Computed values

Crystal  Symmetry  Functional  G [GPa]  Young modulus [GPa]
Ti2Cu2GeSi  P4/nmm  DFT (r2SCAN)  88  222